{"compound": "ordered Ta₀.₅Nb₀.₅P", "space_group": "C2", "system": "C2 atomic arrangement", "method": "LDA", "remark": "doubtful: it includes the strain energy of another functional's geometry", "energy relative to the Pc ordering with 38% unlike pairs [meV per atom]": -0.167}